Calculated properties

Fe(SeO3)F (space group #14) by r2SCAN+U (remark: without scattering by spins) → κ_ph,a (300 K, r2SCAN+U BTE) 4.31 W m-1 K-1, lattice thermal conductivity along the b axis at 300 K (BTE, r2SCAN+U) 3.90 W m-1 K-1, κ_ph ∥ c (300 K, BTE, r2SCAN with Hubbard U) 5.76 W m-1 K-1, r2SCAN+U Boltzmann-transport lattice thermal conductivity κ_l along the highest-κ direction at 300 K 5.77 W m-1 K-1, κ_l,avg (300 K, isotopically pure, BTE, r²SCAN+U) 4.66 W m-1 K-1
Sr6LaMn(BO3)6 (space group #2) by r2SCAN+U (remark: without scattering by spins) → κ_ph,a (300 K, r2SCAN+U BTE) 1.32 W m-1 K-1, lattice thermal conductivity along the b axis at 300 K (BTE, r2SCAN+U) 1.31 W m-1 K-1, κ_ph ∥ c (300 K, BTE, r2SCAN with Hubbard U) 1.23 W m-1 K-1, r2SCAN+U Boltzmann-transport lattice thermal conductivity κ_l along the highest-κ direction at 300 K 1.38 W m-1 K-1, κ_l,avg (300 K, isotopically pure, BTE, r²SCAN+U) 1.31 W m-1 K-1
VSbO5 (space group #15) by r2SCAN+U → κ_ph,a (300 K, r2SCAN+U BTE) 4.01 W m-1 K-1, lattice thermal conductivity along the b axis at 300 K (BTE, r2SCAN+U) 3.34 W m-1 K-1, κ_ph ∥ c (300 K, BTE, r2SCAN with Hubbard U) 5.24 W m-1 K-1, r2SCAN+U Boltzmann-transport lattice thermal conductivity κ_l along the highest-κ direction at 300 K 5.75 W m-1 K-1, Λ_50 (r2SCAN+U phonon BTE, 300 K) 11.4 nm, κ_l,avg (300 K, isotopically pure, BTE, r²SCAN+U) 4.36 W m-1 K-1
BaSrMn2O6 (space group #194) by r2SCAN+U (remark: without scattering by spins) → κ_ph,a (300 K, r2SCAN+U BTE) 4.64 W m-1 K-1, lattice thermal conductivity along the b axis at 300 K (BTE, r2SCAN+U) 4.64 W m-1 K-1, κ_ph ∥ c (300 K, BTE, r2SCAN with Hubbard U) 4.78 W m-1 K-1, r2SCAN+U Boltzmann-transport lattice thermal conductivity κ_l along the highest-κ direction at 300 K 4.78 W m-1 K-1, κ_l,avg (300 K, isotopically pure, BTE, r²SCAN+U) 4.70 W m-1 K-1
Na2Cu5Ge4O14 (space group #2) by r2SCAN+U (remark: without scattering by spins) → κ_ph,a (300 K, r2SCAN+U BTE) 2.56 W m-1 K-1, lattice thermal conductivity along the b axis at 300 K (BTE, r2SCAN+U) 1.99 W m-1 K-1, κ_ph ∥ c (300 K, BTE, r2SCAN with Hubbard U) 2.95 W m-1 K-1, r2SCAN+U Boltzmann-transport lattice thermal conductivity κ_l along the highest-κ direction at 300 K 4.54 W m-1 K-1, κ_l,avg (300 K, isotopically pure, BTE, r²SCAN+U) 3.12 W m-1 K-1
Fe2WO6 (space group #136) by r2SCAN+U (remark: without scattering by spins) → κ_ph,a (300 K, r2SCAN+U BTE) 7.65 W m-1 K-1, lattice thermal conductivity along the b axis at 300 K (BTE, r2SCAN+U) 7.65 W m-1 K-1, κ_ph ∥ c (300 K, BTE, r2SCAN with Hubbard U) 6.84 W m-1 K-1, r2SCAN+U Boltzmann-transport lattice thermal conductivity κ_l along the highest-κ direction at 300 K 7.65 W m-1 K-1, κ_l,avg (300 K, isotopically pure, BTE, r²SCAN+U) 7.41 W m-1 K-1
FeTiSbO6 (space group P42nm) by r2SCAN+U (remark: without scattering by spins) → κ_ph,a (300 K, r2SCAN+U BTE) 13.52 W m-1 K-1, lattice thermal conductivity along the b axis at 300 K (BTE, r2SCAN+U) 13.52 W m-1 K-1, κ_ph ∥ c (300 K, BTE, r2SCAN with Hubbard U) 15.23 W m-1 K-1, r2SCAN+U Boltzmann-transport lattice thermal conductivity κ_l along the highest-κ direction at 300 K 15.23 W m-1 K-1, κ_l,avg (300 K, isotopically pure, BTE, r²SCAN+U) 14.20 W m-1 K-1
BaSr2Y2Cu2PtO10 (space group Cm) by r2SCAN+U (remark: without scattering by spins) → κ_ph,a (300 K, r2SCAN+U BTE) 1.96 W m-1 K-1, lattice thermal conductivity along the b axis at 300 K (BTE, r2SCAN+U) 2.58 W m-1 K-1, κ_ph ∥ c (300 K, BTE, r2SCAN with Hubbard U) 2.39 W m-1 K-1, r2SCAN+U Boltzmann-transport lattice thermal conductivity κ_l along the highest-κ direction at 300 K 2.58 W m-1 K-1, κ_l,avg (300 K, isotopically pure, BTE, r²SCAN+U) 2.26 W m-1 K-1
lithium nickel vanadate (LiNiVO4) (space group #74) by r2SCAN+U (remark: without scattering by spins) → κ_ph,a (300 K, r2SCAN+U BTE) 10.49 W m-1 K-1, lattice thermal conductivity along the b axis at 300 K (BTE, r2SCAN+U) 7.22 W m-1 K-1, κ_ph ∥ c (300 K, BTE, r2SCAN with Hubbard U) 8.91 W m-1 K-1, r2SCAN+U Boltzmann-transport lattice thermal conductivity κ_l along the highest-κ direction at 300 K 10.49 W m-1 K-1, κ_l,avg (300 K, isotopically pure, BTE, r²SCAN+U) 8.95 W m-1 K-1
Sr2MnHfO6 (space group #87) by r2SCAN+U (remark: without scattering by spins) → κ_ph,a (300 K, r2SCAN+U BTE) 3.90 W m-1 K-1, lattice thermal conductivity along the b axis at 300 K (BTE, r2SCAN+U) 3.90 W m-1 K-1, κ_ph ∥ c (300 K, BTE, r2SCAN with Hubbard U) 4.41 W m-1 K-1, r2SCAN+U Boltzmann-transport lattice thermal conductivity κ_l along the highest-κ direction at 300 K 4.41 W m-1 K-1, κ_l,avg (300 K, isotopically pure, BTE, r²SCAN+U) 4.08 W m-1 K-1
NdMnO4 (space group #141) by r2SCAN+U (remark: without scattering by spins) → κ_ph,a (300 K, r2SCAN+U BTE) 8.46 W m-1 K-1, lattice thermal conductivity along the b axis at 300 K (BTE, r2SCAN+U) 8.46 W m-1 K-1, κ_ph ∥ c (300 K, BTE, r2SCAN with Hubbard U) 11.53 W m-1 K-1, r2SCAN+U Boltzmann-transport lattice thermal conductivity κ_l along the highest-κ direction at 300 K 11.53 W m-1 K-1, κ_l,avg (300 K, isotopically pure, BTE, r²SCAN+U) 9.55 W m-1 K-1
Sr3Ga2P4 (space group #15) by r2SCAN+U → κ_ph,a (300 K, r2SCAN+U BTE) 2.38 W m-1 K-1, lattice thermal conductivity along the b axis at 300 K (BTE, r2SCAN+U) 2.46 W m-1 K-1, κ_ph ∥ c (300 K, BTE, r2SCAN with Hubbard U) 2.15 W m-1 K-1, r2SCAN+U Boltzmann-transport lattice thermal conductivity κ_l along the highest-κ direction at 300 K 2.55 W m-1 K-1, Λ_50 (r2SCAN+U phonon BTE, 300 K) 47.5 nm, κ_l,avg (300 K, isotopically pure, BTE, r²SCAN+U) 2.34 W m-1 K-1